ordered W0.5Mo0.5N [Pmm2], uniaxially strained by +0.75% along [100]
functional: r2SCAN meta-GGA
d_max from W to its first coordination shell: 2.195 Å
mean lateral strain ε_lat: -0.179 %

NbW6 [Fmmm], uniaxially strained by -0.5% along [001]
functional: DFT (PBE)
d_max from W to its first coordination shell: 3.241 Å
mean lateral strain ε_lat: 0.150 %

ordered W0.5Mo0.5 [Ama2]
functional: r2SCAN meta-GGA
d_max from W to its first coordination shell: 3.098 Å

ordered W0.5Mo0.5O3 [Pmm2], uniaxially strained by -1.5% along [100]
functional: DFT (PBE)
d_max from W to its first coordination shell: 1.909 Å
mean lateral strain ε_lat: 0.586 %

WMo3 [P2/m], -1.5% biaxial strain in the (001) plane
functional: DFT (PBEsol)
d_max from W to its first coordination shell: 2.749 Å
εzz (z normal to the (001) plane): 1.444 %

W6Mo [Fmmm], uniaxially strained by +0.75% along [010]
functional: DFT (PBEsol)
d_max from W to its first coordination shell: 2.738 Å
mean lateral strain ε_lat: -0.206 %

TiVW2N2 [C222_1], -2% isotropic strain within the (001) plane
functional: r2SCAN meta-GGA
d_max from W to its first coordination shell: 2.132 Å
εzz (z normal to the (001) plane): 1.407 %

SnWO5 [Cm], at 5 GPa
functional: r2SCAN meta-GGA
d_max from W to its first coordination shell: 2.100 Å
relative volume change: -3.777 %